DFT results

We ran PBE on neutral V_{Sn} in ZnSnAs2 (P3m1) (36 atoms per supercell) and found that its mean outward NN displacement Δr around the defect is -0.255 Å and its maximum host-atom displacement Δr_max is 0.341 Å.
We ran PBEsol on neutral V_{O} (site 2 of 8) in HfSnO4 (Cm) (36 atoms per supercell) and found that its mean outward NN displacement Δr around the defect is 0.019 Å and its maximum host-atom displacement Δr_max is 0.140 Å.
We ran PBEsol on neutral V_{Br} in rhombohedral CsGeBr3 (35 atoms per supercell) and found that its mean outward NN displacement Δr around the defect is 0.015 Å and its maximum host-atom displacement Δr_max is 0.245 Å.
We ran PBE+D3(BJ) on neutral V_{Ta} in TaSSe (P63mc) (24 atoms per supercell) and found that its mean outward NN displacement Δr around the defect is 0.021 Å and its maximum host-atom displacement Δr_max is 0.127 Å.
When neutral V_{N} (site 4 of 8) in ordered Ge1.5Si1.5N4 (Pm) (28 atoms per supercell) is calculated with PBEsol, the mean outward NN displacement Δr around the defect is -0.099 Å and the maximum host-atom displacement Δr_max is 0.106 Å.
We ran PBEsol on a neutral Sb vacancy in Mg4AlSb (R-3m) (24-atom cell) and found that its mean outward NN displacement Δr around the defect is -0.196 Å and its maximum host-atom displacement Δr_max is 0.292 Å.
When neutral V_{Mg} in MgZnSiO4 (Imma) (28 atoms per supercell) is calculated with PBEsol, the mean outward NN displacement Δr around the defect is 0.090 Å and the maximum host-atom displacement Δr_max is 0.165 Å.
We ran PBE+D3(BJ) on neutral Ti_{Te} (next to 2 Ti and 1 Zr) in ZrTi2SnTe8 (P2/m) (24 atoms per supercell) and found that its mean outward NN displacement Δr around the defect is -0.093 Å and its maximum host-atom displacement Δr_max is 0.743 Å.
When neutral S_{Cd} in α-CdSO4 (24 atoms per supercell) is calculated with PBEsol, the mean outward NN displacement Δr around the defect is -0.034 Å and the maximum host-atom displacement Δr_max is 0.259 Å.
We ran PBE on neutral V_{As} in tetragonal Fe2As (P4/nmm) (24 atoms per supercell) and found that its mean outward NN displacement Δr around the defect is -0.285 Å and its maximum host-atom displacement Δr_max is 0.566 Å.
We ran PBEsol on neutral V_{Mg} in MgZnGeO4 (Imma) (28 atoms per supercell) and found that its mean outward NN displacement Δr around the defect is 0.075 Å and its maximum host-atom displacement Δr_max is 0.084 Å.
We ran PBEsol on neutral Nb_{Sb} in Li2SbNbO6 (R-3) (40 atoms per supercell) and found that its mean outward NN displacement Δr around the defect is -0.012 Å and its maximum host-atom displacement Δr_max is 0.033 Å.
We ran PBE on neutral V_{Cd} in CdInAlO4 (Imma) (28 atoms per supercell) and found that its mean outward NN displacement Δr around the defect is 0.090 Å and its maximum host-atom displacement Δr_max is 0.164 Å.
We ran PBEsol on neutral V_{S} (3-fold site) in Na2Be3S4 (P-6m2) (27 atoms per supercell) and found that its mean outward NN displacement Δr around the defect is -0.238 Å and its maximum host-atom displacement Δr_max is 0.238 Å.
We ran PBE on neutral V_{Mg} in MgCd2ZnTe4 (I-4) (32 atoms per supercell) and found that its mean outward NN displacement Δr around the defect is -0.190 Å and its maximum host-atom displacement Δr_max is 0.190 Å.
We ran r2SCAN on neutral V_{P} (site 3 of 4) in InAl2P3 (Pmm2) (24 atoms per supercell) and found that its mean outward NN displacement Δr around the defect is -0.186 Å and its maximum host-atom displacement Δr_max is 0.807 Å.